Simulation summary

With MACE-MPA-0 (machine-learned potential), we obtain for InAl2P2As (P3m1) a volume of 23 Å³/atom. With AM05, we obtain for rhombohedral Ag6BiSbSe6 (No. 146) a volume of 23 Å³/atom. Calculations on orthorhombic Ca2PtZn (No. 38) with PET-OMat-S (machine-learned potential) yield a volume of 25 Å³/atom. With MACE-MPA-0 (machine-learned potential), we obtain for monoclinic Hf3Zr2TiN6 (No. 12) a volume of 12 Å³/atom.